compound, symmetry, system, theory, remark, result
"Pt/o-Hf0.5Zr0.5O2/Pt stack in short circuit ((001)-oriented Pca2_1 film, (111)-oriented metal)", -, "8 cation planes thick, ordered alloy, fcc Pt strained to fit the film, abrupt single-domain model, polarization counted from cubic fluorite, polarized from bottom to top, with one O moved from the film's outermost layer into the electrode at the bottom interface, one per 53 Å², neutral cell, planes counted from the interface that the polarization points away from", r2SCAN+rVV10, not checked against measurements; the electrode is strained by up to 5.7%; an electrode reconstructed, "avg. cation Bader charge, cation plane no. 1 2.58 e; avg. cation Bader charge, cation plane no. 2 2.67 e; avg. cation Bader charge, cation plane no. 3 2.67 e; avg. cation Bader charge, cation plane no. 4 2.67 e; avg. cation Bader charge, cation plane no. 5 2.67 e; avg. cation Bader charge, cation plane no. 6 2.68 e"
alpha-quartz silica, #154, "point defect V(Si), charge -3, spin 1/2, about C1 symmetry, nucleus: O with 2 Si at 1.59 to 1.65 Å, 4.97 Å from the atom with the most spin", r2SCAN on HSE06 geometries, "HSE06, which gave the structure, may spread the hole too far", ¹⁷O quadrupolar coupling constant C_Q -5.25 MHz; net unpaired spin inside the atomic Voronoi polyhedron 0.015 electrons
ZrO2 (polar orthorhombic Pca2₁) doped with Al on 6.25% of the cation sublattice and charge-balanced by vacancies on 1.56% of O sites, -, "cell relaxed to zero stress, single Zr30Al2O63 SQS, lowest-energy polarization inversion path found with no imposed uniformity, 32 f.u.", HSE06 on r2SCAN+rVV10 geometries, not checked against measurements, "energy barrier to polarisation reversal, ΔE_b 22.1 meV per formula unit"
diamond cubic Si, Fd-3m, "Ga on Si's site next to interstitial Fe, charge +1, spin 2, about Cs symmetry, nucleus: Si with 3 Si at 2.35 to 2.40 Å, 1 Ga at 2.49 Å and 1 Fe at 2.62 Å, 2.62 Å from the atom with the most spin, mean of 2 alike", DD-PBE0 on HSE06 geometries, -, net unpaired spin inside the atomic Voronoi polyhedron 0.093 electrons
gallium nitride, -, "(F(N) + V(Ga)) complex, charge 0, spin 1/2, about C1 symmetry, nucleus: F with 3 Ga at 2.06 to 2.11 Å, part of the defect, 3.62 Å from the atom with the most spin", HSE06 hybrid DFT, in a test radical the isotropic part was over 25% off the all-electron value, ¹⁹F principal hyperfine coupling constant (smallest in magnitude) -0.19 MHz; ¹⁹F hyperfine A-tensor eigenvalue with the second-largest absolute value -5.74 MHz; largest-magnitude ¹⁹F HFC tensor principal component -5.92 MHz; core-polarization contribution to the isotropic ¹⁹F hyperfine constant -0.39 MHz
polar orthorhombic (Pca21) HfO2 with Te on 3.12% of the cation sites, -, "σ = 0, Hf31TeO64 SQS (one configuration), homogeneous P reversal through P4_2/nmc", DFT-LDA, the same calculation in r2SCAN+rVV10 missed its lab check; real films switch at far lower fields, "E_c (intrinsic, max. path slope, forward) 21.6 MV/cm; intrinsic switching field from the maximum slope of the energy path, backward 21.4 MV/cm"
In-Ga-O in the amorphous phase (In:Ga at. ratio 2:1), -, "In atom (with a share of the trapped electrons; neighbours O at 2.08, 2.13, 2.19, 2.29 and 2.42 Å; nearest metal In at 3.03 Å; 2.13 Å from the defect) at an O vacancy (charge 0; the missing O was bonded to 4 In; nearest metals In at 1.9 Å, In at 2.1 Å, In at 2.2 Å, In at 2.6 Å and In at 3.6 Å)", HSE06 on r2SCAN geometries, "such values missed their lab check, which had only other elements; a learned potential made the glass; it may ionize in a larger cell", QCC C_Q for In-115 -198 MHz; asymmetry η_Q of the quadrupole coupling tensor 0.58
low-density non-crystalline InGaZnO4 (mass density 5.53 g/cm³), -, "O atom (bonded to 1 In and 2 Ga; 2.78 Å from the defect) at an O vacancy holding two H (charge 0; as two H on metals; the missing O was bonded to 3 In and 1 Ga; nearest metals Ga at 1.9 Å, In at 2.3 Å, In at 2.4 Å, In at 2.8 Å and In at 3.6 Å)", r2SCAN meta-GGA, not checked against measurements; a learned potential made the glass; includes a lasting rearrangement of the glass; with the core hole its sign may differ, initial-state contribution to the O 1s binding energy shift from the average over O atoms in the defect-free film 0.45 eV; initial-state ΔBE(O 1s) vs. the same atom without the defect -0.15 eV
hydroxylated α-Al2O3(0001) surface with 15.3 bridging OH groups per nm², -, "Ir atom (in C10H14IrO4; bonded to 3 O, and to 3 O of the surface) of the adsorbed product of the step O-H* + Ir(acac)3 → O-Ir(acac)2* + Hacac, θ = 0.73 nm⁻²", r2SCAN ΔSCF on r2SCAN+rVV10 geometries, not checked against measurements; the product may have lower forms; less sure for a transition metal in a compound, core-level Ir 4f7/2 binding-energy shift (relative to Ir bonded to 6 O in gaseous Ir(acac)3) -0.74 eV; initial-state part of the Ir 4f7/2 shift (relative to Ir bonded to 6 O in gaseous Ir(acac)3) -0.18 eV; final-state (screening) part of the Ir 4f7/2 shift (relative to Ir bonded to 6 O in gaseous Ir(acac)3) -0.56 eV
ferroelectric lithium tantalate, -, "point defect Gd(Li), best-case growth conditions for incorporation, μ_Gd = -3.32 eV and μ_Li = -1.27 eV with the elemental standard states as zero", r2SCAN with HSE06 band edges, the guest's 4f shell is frozen; not checked against measurements, "formation energy (charge +2, Fermi level at VBM) -7.31 eV; defect formation energy with E_F halfway between the VBM and CBM -1.88 eV"
clean Ru(0001), -, "reaction Ru(EtCp)(NC4H4) → Ru(EtCp)* + NC4H4* (Ru(EtCp)(NC4H4) = (ethylcyclopentadienyl)(pyrrolyl)ruthenium) at a full inhibitor layer of acetic acid (bound by AcOH → C2H3O2* + ½ H2; 7.6 per nm²), less one molecule per cell,, 1.57 nm² slab cell, gas phase at 10 Pa", transition-state theory on optB88-vdW//r2SCAN+rVV10, "not checked against measurements; a surface atom is drawn up, over an unknown barrier; an inhibitor lifts off the surface, over an unknown barrier; from a constrained structure, not a true saddle; includes a rearrangement of the surface; the final products' energy is unknown; the inhibitors move aside, over an unknown barrier; with estimated vibrations", "log10 of the net rate per site in s⁻¹ at 150 °C, ignoring competing reactions -76.1; log10 of the net rate per site in s⁻¹ at 250 °C, ignoring competing reactions -61.8; log10 of the net rate per site in s⁻¹ at 350 °C, ignoring competing reactions -52.0"
perovskite SrHfO3 with 2 Y for Hf and 1 O vacancy in 8 formula units, -, "lowest arrangement found, stress-free, space group Pm", DFT (PBEsol), not checked against measurements, "minimum Γ-point optical phonon wavenumber (39-atom cell, without LO/TO splitting) 32 1/cm; maximum zone-center optical frequency ω_max for the 39-atom cell excluding LO-TO splitting 790 1/cm"